Simulation summary

MACE-MPA-0 (machine-learned potential) run on Zn2LiNaCs2O4 (Cm) finished: lowest zone-centre optic mode frequency (negative when imaginary) = 27.66 cm-1
GGA-PBEsol run on SnInAu (R-3m) finished: ΔE_f = -0.21 eV per atom
optB86b-vdW run on Cr3Si-type PtTi3 finished: ΔE_f = -0.67 eV per atom
r²SCAN run on CuYLaGe (Amm2) finished: λ_ep = 0.880, conduction-electron mean free path at 300 K = 1.934 nm